First-principles data

| crystal | space group | case | theory | remark | result |
|---|---|---|---|---|---|
| α-quartz silicon dioxide | - | magnesium-fluorine pair (Mg$_\text{Si}$–F$_\text{i}$), charge -2, spin 1/2, about C1 symmetry, nucleus: O with 2 Si at 1.59 to 1.69 Å, 2.34 Å from the atom with the most spin | PBEsol on HSE06 geometries | - | isotropic ¹⁷O hyperfine coupling a -8.09 MHz; axial ¹⁷O hyperfine coupling b (A∥ = a + 2b) -14.8 MHz; quadrupole coupling eQVzz/h of ¹⁷O -4.12 MHz; net spin on the atom (in its Voronoi cell) 0.086 electrons |
| IGZO | P2/m, no. 10 | cobalt on the gallium site (Co$_\text{Ga}$), Ga and Zn ordered in rows, charge +1, spin 3/2, about Cs symmetry, nucleus: O with 1 Co at 1.84 Å and 3 In at 2.31 to 2.32 Å, 1.84 Å from the atom with the most spin | PBEsol on HSE06 geometries | the ground state is unsure | isotropic ¹⁷O hyperfine coupling a -3.43 MHz; axial ¹⁷O hyperfine coupling b (A∥ = a + 2b) 3.85 MHz; quadrupole coupling eQVzz/h of ¹⁷O -5.11 MHz; net spin on the atom (in its Voronoi cell) 0.040 electrons |
| anatase (titania) | - | iron on the titanium site (Fe$_\text{Ti}$), charge -2, spin 2, about D2d symmetry, nucleus: O with 2 Ti at 1.87 to 1.88 Å and 1 Fe at 2.11 Å, 2.11 Å from the atom with the most spin, mean of 2 alike | HSE06 | - | isotropic ¹⁷O hyperfine coupling a -10.1 MHz; axial ¹⁷O hyperfine coupling b (A∥ = a + 2b) -1.85 MHz; quadrupole coupling eQVzz/h of ¹⁷O 1.28 MHz; field-gradient asymmetry η 0.85; net spin on the atom (in its Voronoi cell) 0.061 electrons; net s spin on the atom (in its PAW sphere) 0.005 electrons |
| MgO | Fm-3m | P on O's site, charge +2, spin 1/2, about C2 symmetry, nucleus: O with 6 Mg at 2.08 to 2.14 Å, 3.22 Å from the atom with the most spin, mean of 2 alike | DD-PBE0 on HSE06 geometries | this charge is never the stable one | isotropic ¹⁷O hyperfine coupling a -6.41 MHz; axial ¹⁷O hyperfine coupling b (A∥ = a + 2b) -3.20 MHz; quadrupole coupling eQVzz/h of ¹⁷O 0.62 MHz; net spin on the atom (in its Voronoi cell) 0.018 electrons |
| baddeleyite-type hafnia | - | copper on the hafnium site (Cu$_\text{Hf}$), charge 0, spin 1/2, about C1 symmetry, nucleus: O with 1 Cu at 1.86 Å and 2 Hf at 2.13 to 2.17 Å, 2.77 Å from the atom with the most spin | HSE06 | a lower, rearranged state exists | isotropic ¹⁷O hyperfine coupling a -6.80 MHz; axial ¹⁷O hyperfine coupling b (A∥ = a + 2b) -4.32 MHz; quadrupole coupling eQVzz/h of ¹⁷O -7.26 MHz; field-gradient asymmetry η 0.48; net spin on the atom (in its Voronoi cell) 0.025 electrons; net s spin on the atom (in its PAW sphere) 0.001 electrons |
| theta-Al2O3 | C2/m | vacancy of Al, charge +1, spin 1, on the Al site with 4 O at a mean 1.77 Å, about C1 symmetry, nucleus: O with 4 Al at 1.80 to 2.04 Å, 2.63 Å from the atom with the most spin | r2SCAN on HSE06 geometries | the state is in doubt; in a test radical the isotropic part was over 25% off the all-electron value | isotropic ¹⁷O hyperfine coupling a -4.19 MHz; axial ¹⁷O hyperfine coupling b (A∥ = a + 2b) -3.33 MHz |
| wurtzite ZnO | P63mc | Al on Zn's site next to a vacancy of Zn, charge +1, spin 1, about Cs symmetry, nucleus: O with 3 Zn at 2.00 to 2.01 Å, with the most spin, mean of 2 alike | HSE06 | - | isotropic ¹⁷O hyperfine coupling a -27.0 MHz; axial ¹⁷O hyperfine coupling b (A∥ = a + 2b) -62.7 MHz; quadrupole coupling eQVzz/h of ¹⁷O -13.3 MHz; field-gradient asymmetry η 0.01; net spin on the atom (in its Voronoi cell) 0.859 electrons; net s spin on the atom (in its PAW sphere) 0.013 electrons |
| monoclinic zirconium dioxide | P2$_1$/c, no. 14 | nitrogen on the oxygen site (N$_\text{O}$), charge +2, spin 1/2, on the O site with 3 Zr at a mean 2.09 Å, about C1 symmetry, nucleus: O with 3 Zr at 2.06 to 2.13 Å, 2.72 Å from the atom with the most spin | PBEsol on HSE06 geometries | - | isotropic ¹⁷O hyperfine coupling a -7.66 MHz; axial ¹⁷O hyperfine coupling b (A∥ = a + 2b) -5.79 MHz; quadrupole coupling eQVzz/h of ¹⁷O -0.75 MHz; net spin on the atom (in its Voronoi cell) 0.036 electrons |
| disilicon dinitride oxide | Cmc2$_1$, no. 36 | vacancy-vacancy pair (V$_\text{N}$–V$_\text{Si}$), charge +1, spin 1, about C1 symmetry, nucleus: O with 2 Si at 1.62 to 1.63 Å, 2.62 Å from the atom with the most spin | HSE06 | - | isotropic ¹⁷O hyperfine coupling a -3.42 MHz; axial ¹⁷O hyperfine coupling b (A∥ = a + 2b) -3.77 MHz; quadrupole coupling eQVzz/h of ¹⁷O -5.26 MHz; field-gradient asymmetry η 0.17; net spin on the atom (in its Voronoi cell) 0.040 electrons; net s spin on the atom (in its PAW sphere) 0.001 electrons |
| tetragonal STO | I4/mcm, no. 140 | aluminum on the titanium site (Al$_\text{Ti}$), charge +1, spin 1, about C1 symmetry, nucleus: O with 1 Al at 1.94 Å, 1 Ti at 2.15 Å and 3 Sr at 2.75 to 2.82 Å, with the most spin, mean of 2 alike | PBEsol on HSE06 geometries | some of the distortion may be the host's own | isotropic ¹⁷O hyperfine coupling a -7.69 MHz; axial ¹⁷O hyperfine coupling b (A∥ = a + 2b) -32.0 MHz; quadrupole coupling eQVzz/h of ¹⁷O -6.80 MHz; net spin on the atom (in its Voronoi cell) 0.436 electrons |
| hexagonal germania | - | germanium vacancy (V$_\text{Ge}$), charge -1, spin 1/2, about C1 symmetry, nucleus: O with 1 O at 1.45 Å and 1 Ge at 1.81 Å, part of the defect, 2.9 Å from the atom with the most spin | PBEsol on HSE06 geometries | this charge is never the stable one; another electronic state than HSE06's | isotropic ¹⁷O hyperfine coupling a -8.34 MHz; axial ¹⁷O hyperfine coupling b (A∥ = a + 2b) -15.9 MHz; quadrupole coupling eQVzz/h of ¹⁷O -16.7 MHz; net spin on the atom (in its Voronoi cell) 0.091 electrons |
| HfSiO4 | I41/amd | vacancy of Si, charge -1, spin 1/2, about C1 symmetry, nucleus: O with 1 Si at 1.63 Å and 2 Hf at 2.14 to 2.22 Å, 2.65 Å from the atom with the most spin | DD-PBE0 on HSE06 geometries | - | isotropic ¹⁷O hyperfine coupling a -6.96 MHz; axial ¹⁷O hyperfine coupling b (A∥ = a + 2b) -3.24 MHz; net spin on the atom (in its Voronoi cell) 0.016 electrons |
| zinc-blende GaP | F-43m | O on P's site, charge 0, spin 1/2, about C3v symmetry, nucleus: O with 3 Ga at 2.00 Å, part of the defect, 2.9 Å from the atom with the most spin | PBEsol on HSE06 geometries | - | isotropic ¹⁷O hyperfine coupling a -195 MHz; axial ¹⁷O hyperfine coupling b (A∥ = a + 2b) -6.04 MHz; quadrupole coupling eQVzz/h of ¹⁷O 5.95 MHz; net spin on the atom (in its Voronoi cell) 0.099 electrons |
| β-Ga2O3 | C2/m | C on O's site, charge +3, spin 1/2, on the O site with 3 Ga at a mean 1.91 Å, about C1 symmetry, nucleus: O with 1 C at 1.40 Å and 2 Ga at 1.95 to 2.04 Å, 1.4 Å from the atom with the most spin | PBEsol on HSE06 geometries | this charge is never the stable one | isotropic ¹⁷O hyperfine coupling a -21.6 MHz; axial ¹⁷O hyperfine coupling b (A∥ = a + 2b) -16.0 MHz; quadrupole coupling eQVzz/h of ¹⁷O 8.05 MHz; net spin on the atom (in its Voronoi cell) 0.094 electrons |